Calculated properties

According to HSE, the (Si_Hf + Y_Hf) complex in monoclinic hafnium oxide (No. 14) has a binding energy (positive if they attract) (Si_Hf(+1) + Y_Hf(-1) → Si_Hf–Y_Hf(0)) of 0.73 eV and a binding energy (positive if they attract) (Si_Hf(0) + Y_Hf(-1) → Si_Hf–Y_Hf(-1)) of 0.45 eV.